DFT-HSE06 gives N on O's site next to N on O's site in rutile SnO2 (P42/mnm) (charge +2, spin 1, about C1 symmetry, nucleus: Sn with 5 O at 2.01 to 2.06 Å and 1 N at 2.34 Å, 2.34 Å from the atom with the most spin) (remark: the isotropic part lacks core polarization) a smallest-magnitude principal value of the ¹¹⁹Sn hyperfine tensor of -203 MHz, an intermediate-magnitude principal component of the tin-119 hyperfine interaction of -204 MHz and an A(¹¹⁹Sn) principal value (largest in magnitude) of -267 MHz.